Simulation summary

Calculations on AsTeI (P3m1) with DD-r²SCANH with spin-orbit coupling yield a computed electronic band gap of 1.0 eV.